First-principles data

## freestanding (100)-oriented HfO2 thin film 6 cation layers thick, cut from the ferroelectric orthorhombic Pca2_1 phase, polar axis: c, supercell: 1×2 (51 Å²), surfaces: bare, defects per supercell: 1 Mg_Hf + 1 V_O, dopant position: second cation layer
LDA on r²SCAN+rVV10 geometries results
remark: the same calculation in r2SCAN+rVV10 missed its lab check; the doped film is only metastable with the dopants in the middle; includes a rearrangement of a face with the dopants in the middle
ΔE_seg from the slab center, negative if favorable: -0.733 eV per Mg